compound	theory	cell volume per atom [A^3/atom]
B4 MgSe	PET-OMat-S+D3(BJ) (machine-learned potential)	25.9